Simulation summary

Compound; System; Method; Remark; EB of occupied level 18 (numbered from the HOMO, degenerate levels grouped) [eV]; EB of occupied level 19 (numbered from the HOMO, degenerate levels grouped) [eV]; EB of occupied level 20 (numbered from the HOMO, degenerate levels grouped) [eV]; EB of occupied level 21 (numbered from the HOMO, degenerate levels grouped) [eV]; EB of occupied level 22 (numbered from the HOMO, degenerate levels grouped) [eV]; EB of occupied level 23 (numbered from the HOMO, degenerate levels grouped) [eV]
gaseous BCl2(NiPr2); name: dichloro(diisopropylamino)borane; G0W0@ωB97X-D3(BJ)//ωB97X-D3(BJ); not checked against measurements; 20.3; 22.7; 24.0; 24.9; 25.1; 25.6